{"compound": "amorphous InGaZnO4 of low density (4.75 g/cm³)", "system": "Zn atom (neighbours O at 1.89, 1.91 and 1.93 Å; nearest metal In at 3.22 Å; 3.29 Å from the defect) at interstitial H (charge +1; as a hydroxyl; nearest metals Zn at 2.4 Å, Ga at 2.5 Å, Zn at 2.7 Å, Zn at 3.3 Å and Zn at 3.3 Å)", "method": "HSE06 ΔSCF on r2SCAN geometries", "remark": "not checked against measurements; a learned potential made the glass; includes a lasting rearrangement of the glass; without the cell's charged background, about 0.2 eV higher per unit of positive charge", "E_B(Zn 2p) − ⟨E_B(Zn 2p, defect-free film)⟩ [eV]": 0.33}